Simulation summary

formula; space group; method; average volume per atom [Å3/atom]
MnAl₃N₄; P4̄3m; DFT (r2SCAN); 10.8